Calculated properties

| Formula | System | Method | Remark | ΔE$_{seg}$ for the lowest-energy segregation site, bulk NiAl substitutional reference (negative = attractive) [eV] |
|---|---|---|---|---|
| Zr occupying a Ni site at the coincidence-site-lattice Σ9 (221)[1$\bar{1}$0] symmetric tilt boundary in CsCl-type NiAl | solute concentration at the boundary of 1 atom/0.74 nm² | DFT (PBEsol) | not checked against measurements; a lower, rearranged form isn't counted | -1.50 |